Computed values

Task: estimate the HSE06 result for Pb3HgSn2Te6 (Amm2, orthorhombic).
Answer: calculated energy gap 0.00 eV